{"compound": "hexagonal ScPd6Pb2", "space_group": "P-62m", "method": "PET-MAD-S 1.6 (machine-learned potential)", "frequency of the lowest Γ-point optical mode (negative values denote imaginary frequencies) [cm^-1]": 32.77}
{"compound": "Pt5Li", "space_group": "P4/mmm", "method": "DFT-PBEsol", "frequency of the lowest Γ-point optical mode (negative values denote imaginary frequencies) [cm^-1]": 46.89}
{"compound": "V2CrRh9", "space_group": "P4/mmm", "method": "DFT-PBEsol", "frequency of the lowest Γ-point optical mode (negative values denote imaginary frequencies) [cm^-1]": 108.8}
{"compound": "trigonal Ti3MoRu2", "space_group": "P-3m1", "method": "MACE-MPA-0 (machine-learned potential)", "frequency of the lowest Γ-point optical mode (negative values denote imaginary frequencies) [cm^-1]": 106.8}
{"compound": "monoclinic MgBePbGeAs4", "space_group": "C2", "method": "PET-MAD-S 1.6+D3(BJ) (machine-learned potential)", "frequency of the lowest Γ-point optical mode (negative values denote imaginary frequencies) [cm^-1]": 38.84}
{"compound": "Ge2MnReO6", "space_group": "Fm-3m", "method": "CHGNet 0.3.0 (machine-learned potential)", "frequency of the lowest Γ-point optical mode (negative values denote imaginary frequencies) [cm^-1]": -273.5}
{"compound": "V4AuAlSi2", "space_group": "P-6m2", "method": "DFT-PBEsol", "frequency of the lowest Γ-point optical mode (negative values denote imaginary frequencies) [cm^-1]": 92.28}
{"compound": "orthorhombic PuCoC2", "space_group": "Amm2", "system": "+0.75% (001) biaxial strain", "method": "DFT-PBEsol", "frequency of the lowest Γ-point optical mode (negative values denote imaginary frequencies) [cm^-1]": 167.8}
{"compound": "trigonal Cd5HgSSe5", "space_group": "P3m1", "method": "Stillinger-Weber (force field)", "frequency of the lowest Γ-point optical mode (negative values denote imaginary frequencies) [cm^-1]": 31.88}
{"compound": "Pd5Al", "space_group": "Pmmn", "method": "EAM (force field)", "frequency of the lowest Γ-point optical mode (negative values denote imaginary frequencies) [cm^-1]": 55.34}
{"compound": "cubic Si3As4", "space_group": "P-43m", "system": "ε_[111] = -3%, uniaxial", "method": "DFT-PBEsol", "frequency of the lowest Γ-point optical mode (negative values denote imaginary frequencies) [cm^-1]": 86.97}
{"compound": "Sr2NiCuP2", "space_group": "P-6m2", "method": "DFT-PBEsol", "frequency of the lowest Γ-point optical mode (negative values denote imaginary frequencies) [cm^-1]": 95.93}
{"compound": "HfSiSe", "space_group": "P4/nmm", "system": "+2% biaxial strain in the (100) plane", "method": "DFT (LDA)", "frequency of the lowest Γ-point optical mode (negative values denote imaginary frequencies) [cm^-1]": 92.17}
{"compound": "orthorhombic SPF3", "space_group": "Pnma", "method": "SevenNet-0+D3(BJ) (machine-learned potential)", "remark": "doubtful: it relaxed to a cell whose proportions differ from the given one's by over 8%", "frequency of the lowest Γ-point optical mode (negative values denote imaginary frequencies) [cm^-1]": 33.35}
{"compound": "tetragonal Fe4CoPd2Ni", "space_group": "P4/mmm", "method": "EAM (force field)", "frequency of the lowest Γ-point optical mode (negative values denote imaginary frequencies) [cm^-1]": 83.26}
{"compound": "tetragonal NbRh2Fe", "space_group": "P4/mmm", "method": "rVV10", "frequency of the lowest Γ-point optical mode (negative values denote imaginary frequencies) [cm^-1]": 123.0}